Simulation summary

With transition-state theory with Eckart tunneling on ωB97M-V//ωB97X-D3(BJ), we obtain for the reaction of AlH(CH3)2 with CH3SH to form AlH(CH3S)(CH3) and CH4 in the gas phase (remark: this method missed its lab check on rates) a log₁₀ of the rate coefficient in cm³ molecule⁻¹ s⁻¹ at 100 °C in the high-pressure limit of -17.4, a log₁₀ of the rate coefficient in cm³ molecule⁻¹ s⁻¹ at 200 °C in the high-pressure limit of -16.8, a log₁₀ of the rate coefficient in cm³ molecule⁻¹ s⁻¹ at 300 °C in the high-pressure limit of -16.4 and a log₁₀ of the rate coefficient in cm³ molecule⁻¹ s⁻¹ at 400 °C in the high-pressure limit of -16.0.
Calculations on the reaction of W(CH3)6 with CH3OH to form W(CH3O)(CH3)5 and CH4 in the gas phase with transition-state theory with Eckart tunneling on r2SCAN-D4//ωB97X-D3(BJ) (remark: the same calculation in ωB97M-V missed its lab check on rates) yield a log₁₀ of the rate coefficient in cm³ molecule⁻¹ s⁻¹ at 100 °C in the high-pressure limit of -19.7, a log₁₀ of the rate coefficient in cm³ molecule⁻¹ s⁻¹ at 200 °C in the high-pressure limit of -18.9, a log₁₀ of the rate coefficient in cm³ molecule⁻¹ s⁻¹ at 300 °C in the high-pressure limit of -18.3 and a log₁₀ of the rate coefficient in cm³ molecule⁻¹ s⁻¹ at 400 °C in the high-pressure limit of -17.8.
Calculations on the metathesis reaction HfCl4 + GeH4 → HfHCl3 + GeH3Cl in the gas phase with transition-state theory with Eckart tunneling on CCSD(T)//ωB97X-D3(BJ) (remark: not checked against measurements; its basis overbinds saddles with such heavy atoms, so the barrier is probably too low) yield a log₁₀ of the rate coefficient in cm³ molecule⁻¹ s⁻¹ at 100 °C in the high-pressure limit of -34.0, a log₁₀ of the rate coefficient in cm³ molecule⁻¹ s⁻¹ at 200 °C in the high-pressure limit of -29.5, a log₁₀ of the rate coefficient in cm³ molecule⁻¹ s⁻¹ at 300 °C in the high-pressure limit of -26.6 and a log₁₀ of the rate coefficient in cm³ molecule⁻¹ s⁻¹ at 400 °C in the high-pressure limit of -24.5.
Calculations on the reaction of WHF5 with H2 to form WH2F4 and HF in the gas phase with transition-state theory with Eckart tunneling on PBE0-D3(BJ)//ωB97X-D3(BJ) (remark: the same calculation in ωB97M-V missed its lab check on rates) yield a log₁₀ of the rate coefficient in cm³ molecule⁻¹ s⁻¹ at 100 °C in the high-pressure limit of -26.2, a log₁₀ of the rate coefficient in cm³ molecule⁻¹ s⁻¹ at 200 °C in the high-pressure limit of -23.3, a log₁₀ of the rate coefficient in cm³ molecule⁻¹ s⁻¹ at 300 °C in the high-pressure limit of -21.4 and a log₁₀ of the rate coefficient in cm³ molecule⁻¹ s⁻¹ at 400 °C in the high-pressure limit of -20.0.
With transition-state theory with Eckart tunneling on r2SCAN-D4//ωB97X-D3(BJ), we obtain for the gas-phase reaction Hf(MeCp)2(CH3)2 + Si(OH)2(OSiH3)2 → Hf(OSi(OH)(OSiH3)2)(MeCp)2(CH3) + CH4 (second reactant: a molecular model of a geminal silanol; surface modeled: silica) (remark: not checked against measurements; overstated, as the saddle lies below the reactants) a log₁₀ of the rate coefficient in cm³ molecule⁻¹ s⁻¹ at 100 °C in the high-pressure limit of -17.9, a log₁₀ of the rate coefficient in cm³ molecule⁻¹ s⁻¹ at 200 °C in the high-pressure limit of -18.0, a log₁₀ of the rate coefficient in cm³ molecule⁻¹ s⁻¹ at 300 °C in the high-pressure limit of -18.1 and a log₁₀ of the rate coefficient in cm³ molecule⁻¹ s⁻¹ at 400 °C in the high-pressure limit of -18.1.
Calculations on the gas-phase protolysis RuCp2 + CH3C(O)OH → Ru(CH3C(O)O)Cp + CpH with transition-state theory with Eckart tunneling on PBE0-D3(BJ)//ωB97X-D3(BJ) (remark: the same calculation in ωB97M-V missed its lab check on rates) yield a log₁₀ of the rate coefficient in cm³ molecule⁻¹ s⁻¹ at 100 °C in the high-pressure limit of -41.6, a log₁₀ of the rate coefficient in cm³ molecule⁻¹ s⁻¹ at 200 °C in the high-pressure limit of -35.7, a log₁₀ of the rate coefficient in cm³ molecule⁻¹ s⁻¹ at 300 °C in the high-pressure limit of -31.9 and a log₁₀ of the rate coefficient in cm³ molecule⁻¹ s⁻¹ at 400 °C in the high-pressure limit of -29.2.
With transition-state theory with Eckart tunneling on ωB97M-V//ωB97X-D3(BJ), we obtain for gas-phase Si(CH3)3(N(CH3)2) + CH3CH2OH ⟶ Si(CH3)3(OCH2CH3) + HN(CH3)2 (remark: this method missed its lab check on rates) a log₁₀ of the rate coefficient in cm³ molecule⁻¹ s⁻¹ at 100 °C in the high-pressure limit of -26.5, a log₁₀ of the rate coefficient in cm³ molecule⁻¹ s⁻¹ at 200 °C in the high-pressure limit of -24.3, a log₁₀ of the rate coefficient in cm³ molecule⁻¹ s⁻¹ at 300 °C in the high-pressure limit of -22.8 and a log₁₀ of the rate coefficient in cm³ molecule⁻¹ s⁻¹ at 400 °C in the high-pressure limit of -21.7.
Calculations on the gas-phase abstraction Ir(acac)(cod) + CH3 → Ir(cyclo[CH2CH2CHCHCH2CHCHCH])(acac) + CH4 (acac: acetylacetonate, cod: 1,5-cyclooctadiene) with transition-state theory with Eckart tunneling on PW6B95-D3(BJ)//ωB97X-D3(BJ) (remark: not checked against measurements) yield a log₁₀ of the rate coefficient in cm³ molecule⁻¹ s⁻¹ at 100 °C in the high-pressure limit of -16.0, a log₁₀ of the rate coefficient in cm³ molecule⁻¹ s⁻¹ at 200 °C in the high-pressure limit of -15.5, a log₁₀ of the rate coefficient in cm³ molecule⁻¹ s⁻¹ at 300 °C in the high-pressure limit of -15.0 and a log₁₀ of the rate coefficient in cm³ molecule⁻¹ s⁻¹ at 400 °C in the high-pressure limit of -14.7.
With transition-state theory with Eckart tunneling on PW6B95-D3(BJ)//ωB97X-D3(BJ), we obtain for the reaction of InCl2I with HI to form InClI2 and HCl in the gas phase (remark: the same calculation in ωB97M-V missed its lab check on rates; overstated, as the saddle lies below the reactants) a log₁₀ of the rate coefficient in cm³ molecule⁻¹ s⁻¹ at 100 °C in the high-pressure limit of -11.6, a log₁₀ of the rate coefficient in cm³ molecule⁻¹ s⁻¹ at 200 °C in the high-pressure limit of -11.9, a log₁₀ of the rate coefficient in cm³ molecule⁻¹ s⁻¹ at 300 °C in the high-pressure limit of -12.1 and a log₁₀ of the rate coefficient in cm³ molecule⁻¹ s⁻¹ at 400 °C in the high-pressure limit of -12.2.
Calculations on the gas-phase protolysis GeCl2(NH2)2 + NH3 → GeCl(NH2)3 + HCl with transition-state theory with Eckart tunneling on r2SCAN-D4//ωB97X-D3(BJ) (remark: the same calculation in ωB97M-V missed its lab check on rates) yield a log₁₀ of the rate coefficient in cm³ molecule⁻¹ s⁻¹ at 100 °C in the high-pressure limit of -17.7, a log₁₀ of the rate coefficient in cm³ molecule⁻¹ s⁻¹ at 200 °C in the high-pressure limit of -16.0, a log₁₀ of the rate coefficient in cm³ molecule⁻¹ s⁻¹ at 300 °C in the high-pressure limit of -15.3 and a log₁₀ of the rate coefficient in cm³ molecule⁻¹ s⁻¹ at 400 °C in the high-pressure limit of -15.0.
Calculations on the reaction of PtClI(CO)2 with HI to form PtI2(CO)2 and HCl in the gas phase with transition-state theory with Eckart tunneling on ωB97M-V//ωB97X-D3(BJ) (remark: this method missed its lab check on rates) yield a log₁₀ of the rate coefficient in cm³ molecule⁻¹ s⁻¹ at 100 °C in the high-pressure limit of -20.4, a log₁₀ of the rate coefficient in cm³ molecule⁻¹ s⁻¹ at 200 °C in the high-pressure limit of -19.0, a log₁₀ of the rate coefficient in cm³ molecule⁻¹ s⁻¹ at 300 °C in the high-pressure limit of -18.1 and a log₁₀ of the rate coefficient in cm³ molecule⁻¹ s⁻¹ at 400 °C in the high-pressure limit of -17.4.
Calculations on the reaction of Ga(CH3)3 with PH3 to form Ga(CH3)2(PH2) and CH4 in the gas phase with transition-state theory with Eckart tunneling on ωB97M-V//ωB97X-D3(BJ) (remark: this method missed its lab check on rates) yield a log₁₀ of the rate coefficient in cm³ molecule⁻¹ s⁻¹ at 100 °C in the high-pressure limit of -29.5, a log₁₀ of the rate coefficient in cm³ molecule⁻¹ s⁻¹ at 200 °C in the high-pressure limit of -26.2, a log₁₀ of the rate coefficient in cm³ molecule⁻¹ s⁻¹ at 300 °C in the high-pressure limit of -23.9 and a log₁₀ of the rate coefficient in cm³ molecule⁻¹ s⁻¹ at 400 °C in the high-pressure limit of -22.2.